DFT results

At the LAK + defect scattering theory level, antisite Si on the Co sublattice (SiCo) in cobalt monosilicide (P2$_{1}$3) (remark: not checked against measurements; only the initial slope, as a whole at.% may add far less; may not be converged with the cell's size) shows a dρ_0/dc (c → 0) of 3670 μΩ cm per at.%. At the transition-state theory on rev-vdW-DF2//r2SCAN+rVV10 level, the reaction [C5H7O2]* + Ru(EtCp)(dmpd) → dmpd* + [C5H7O2]Ru(EtCp)* (Ru(EtCp)(dmpd) = (2,4-dimethylpentadienyl)(ethylcyclopentadienyl)ruthenium) at a full inhibitor layer of acetylacetone (enol) (bound by Hacac → C5H7O2* + ½ H2; 3.4 per nm²), less one molecule per cell, on bare TiN(100) (1.78 nm² cell, gas at 10 Pa) (remark: not checked against measurements; a structure isn't fully relaxed; from a constrained structure, not a true saddle; its electronic state is in doubt; with estimated vibrations) shows a common logarithm of the forward reaction rate coefficient (per second, from the adsorbed state) at 250 °C of -38.8. According to DD-PBE0, the F-for-O substitution in amorphous Ga-Zn oxide with 5 Ga to every 1 Zn (3-fold O site, pre-defect bonds to Ga of 1.83/1.84/1.92 Å) (remark: a learned potential made the glass; not checked against measurements; one site in one model; the ion has left its site, so it's more like an interstitial near a neutral vacancy) has a (+1/−1) charge transition level below the CBM of 0.76 eV. According to RPBE, tetragonal-phase MoSi$_{2}$(110) / TiN(111) (Ti-terminated) coincidence interface containing interstitial O (solute coverage 1 atom per 0.71 nm², 4:9 coincidence cell, 0.1° rotation, TiN strained 0.9% and 0.6%) (remark: the same calculation in r2SCAN missed its lab check; an idealized interface, with no sites tried inside the TiN; the conductor would break within itself first) has a Rice-Wang change in cleavage work per impurity atom (negative when embrittling), impurity left on the TiN side of the cleaved interface of -3.02 eV. At the PBEsol + Landauer transport level, the C54 TiSi2(001) / 4 atomic planes of hcp Ti(0001) / bcc Mo(110) junction (bottom/middle/top, coincidence cell of 7:19:21 surface cells, strained by ≤ 2.9%, close-packed rows at 11° (middle vs bottom) and 0° (top vs middle), c > b > a) (remark: the same calculation in r2SCAN missed its lab check on sharp joins of pure metals; an idealized interface; its magnetic state is unsure; a lower structure may exist) shows a spin-up RA product of 7.98 fΩ m² and a specific resistance, ↓ spin channel only of 7.98 fΩ m². According to HSE06 + Boltzmann transport with a constant relaxation time, Cu$_{3}$AsS$_{4}$ (P$\bar{4}$3m) (cell and coordinates from the r²SCAN meta-GGA) (remark: the same calculation in r2SCAN missed its lab check on Hall coefficients for a constant mean free path; the mean Hall coefficient's sign depends on the scattering that is assumed) has an initial slope dρ_H/dB of the ordinary Hall resistivity at 295 K (negative if electron-like) of -55.1 ×10⁻¹⁰ m³/C. According to DD-PBE0 on HSE06 geometries, interstitial Ti (Ti$_{i}$) in 4H-silicon carbide (P6$_{3}$mc) (4H polytype, charge +2, spin 1, about C3v symmetry, nucleus: Si with 4 C at 1.84 to 1.97 Å and 1 Ti at 2.52 Å, 2.52 Å from the atom with the most spin, mean of 3 alike) has an atomic spin population (Voronoi partitioning) of 0.028 electrons. At the RPBE on r2SCAN+rVV10 geometries level, a single V adatom on suspended graphene with a six-atom vacancy formed by removing one hexagonal ring (remark: the same calculation in r2SCAN+rVV10 missed its lab check) shows an E$_{ads}$ at the most favorable site, referenced to the isolated atom, positive for binding of 7.58 eV and an energy relative to an adatom on the pristine sheet at its deepest site of -6.92 eV.